DFT results

| Formula | Space group | System | Theory | Remark | Substitution energy [eV] |
|---|---|---|---|---|---|
| A15 Mo3Sn | Pm-3n | Ge_{Mo} center, site fraction 1/24 | LDA | doubtful: it includes the strain energy of another functional's geometry | 1.31 |
| IrTa | No. 51 | Bi-on-Ir substitution (site 2 of 2), substituted fraction x = 1/12 | r2SCAN | - | 3.42 |
| strontium manganese platinum silicide (Sr2MnPt3Si4) | C222 | Pd_{Pt} center (4-fold site), site fraction 1/9 | r²SCAN+rVV10 | - | 0.56 |
| yttrium iodide (Y2I3) | C2/m | Zr_{Y} center (9-fold site), site fraction 1/12 | vdW-DF | doubtful: it includes the strain energy of another functional's geometry | 1.31 |